Task: estimate the r2SCAN result for beta-CaCu (space group Pnma).
Answer: Cu–Cu nearest-neighbor distance 2.44 Å and nearest-neighbour Ca–Cu distance 2.98 Å